[DFT (PBEsol)] ordered Cs0.5K1.5ScInO4 [C2/m]: energy of formation = -2.18 eV per atom
[HSE06 hybrid DFT] TiNiSi2 [P4/nmm] (remark: doubtful: it includes the strain energy of another functional's geometry): energy of formation = -0.60 eV per atom
[PET-OMat-S (machine-learned potential)] ordered In0.5GaSc0.5YN3 [Amm2]: energy of formation = -0.83 eV per atom
[HSE06 hybrid DFT] Ni2InSnBi2 [P42/mcm]: energy of formation = -0.06 eV per atom
[DFT (PBEsol)] LaN2 [C2/c]: energy of formation = -1.04 eV per atom
[AM05] TaMn3Ni12 [P4/mmm] (remark: doubtful: it includes the strain energy of another functional's geometry): energy of formation = -0.14 eV per atom
[r2SCAN meta-GGA] PtAuBi2 [R-3m]: energy of formation = -0.09 eV per atom
[vdW-DF-C09] MgLaYAg [P4mm] (remark: doubtful: it includes the strain energy of another functional's geometry): energy of formation = -0.17 eV per atom